[HSE06] Zn2ScIn3O8 (R-3m): theoretical energy gap = 3.46 eV
[HSEsol] NaLi3Se2 (P-4m2): theoretical energy gap = 3.80 eV
[r2SCAN+D3(BJ)] As2Sb2SeSTe4 (P2/m): theoretical energy gap = 0.16 eV
[HSE06] CsKHgF6 (P3m1), with the lattice vectors of CsRbHgF6: theoretical energy gap = 0.00 eV